Simulation summary

When a (110) slab of NbRu3Co2Al4 [P4mm] (8.5 Å film) is calculated with DFT (PBEsol), the electronic density of states near the Fermi level (within about 0.2 eV) is 0.803 states/eV per atom. We ran CAM-B3LYP on rhombohedral ErOF and found that its calculated band-gap energy is 9.4 eV.